Computed values

At the Boltzmann equation in PET-MAD, on a structure that the potential relaxed and DFT didn't level, Rh2RuSi4 in I41/a, #88 (temperature: 300) shows a relative coherence contribution to the lattice thermal conductivity at 300 K (BTE, machine-learned potential) of 4.00 %, a four-phonon scattering rate normalized to the total rate for heat-carrying phonons at 300 K (BTE with MLP force constants) of 4.0 %, a MFP below which phonons contribute 50% of κ_lat at 300 K (ML potential, BTE) of 58.4 nm, an a-axis lattice thermal conductivity at 300 K (BTE, machine-learned potential) of 9.04 W/m·K, a lattice contribution to the thermal conductivity along b at 300 K (Boltzmann transport, ML interatomic potential) of 9.04 W/m·K and a lattice thermal conductivity along the c axis at 300 K (BTE, MLIP) of 9.74 W/m·K.
According to r2SCAN, the (111) surface of antifluorite Mg2Ge has a specific surface energy of 0.65 J m-2.
At the anisotropic Eliashberg theory in r2SCAN level, TiAlB4 in P6/mmm shows a T_c (anisotropic Eliashberg, r2SCAN) of 0.0 K.
According to AMSET without the carriers' screening of phonons (r2SCAN's bands fitted to HSE06's, with spin-orbit coupling), CdTe2 in Pbca, #61 (temperature: 600, bands: hse06, carriers: holes, doping: 19) has a hole mobility at 600 K (AMSET) of 19 cm²/Vs, an AMSET hole mobility along the second-best axis at 600 K of 18 cm²/Vs, a relative contribution of polar optical phonons to hole scattering in the pure crystal at 600 K of 93 %, an intrinsic hole–polar-phonon scattering rate at 600 K of 146.1 per ps, a hole mobility at p = 10¹⁹ cm⁻³ and 600 K (AMSET) of 17 cm²/Vs and an AMSET electrical conductivity at 600 K for a hole concentration of 10¹⁹ cm⁻³ of 28 S/cm.
According to r2SCAN, CuSc2N in P4/mmm, #123 has a density of 4.91 g/cm³, an energy relative to competing phases of 77 meV/atom, a cohesive energy of 5.33 eV atom⁻¹ and a DOS(E_F) of 0.30 per eV per atom.
According to HSE06, La2(SO4)(SeO3)2 in C2/c (temperature: 300) has a lattice thermal conductivity along the most conductive direction at 300 K from the Boltzmann transport equation with HSE06 of 1.35 W/m·K, an isotropic average of κ_l at 300 K in the absence of isotopic disorder (HSE06 Boltzmann transport calculation) of 1.15 W/m·K, a τ_4ph⁻¹/τ_tot⁻¹ for heat-carrying phonons at T = 300 K (HSE06, Boltzmann equation) of 8.7 %, a MFP below which phonons contribute 50% of κ_lat at 300 K (HSE06, BTE) of 8.2 nm, a 300 K lattice thermal conductivity (LTC) along a from the Peierls–Boltzmann equation using HSE06 of 1.04 W/m·K and a lattice thermal conductivity along the b axis at 300 K from the Boltzmann transport equation with HSE06 of 1.35 W/m·K.
At the DD-RSH-CAM with spin-orbit coupling level, LiSi2As3 in Cmc21, #36 shows a calculated difference between the lowest direct and fundamental band gaps (E_dir − E_g) in DD-RSH-CAM of 0.35 eV.
According to r2SCAN, the (100) surface of CaGeN2 in P41212, #92 has a VBM depth below vacuum of 3.95 eV.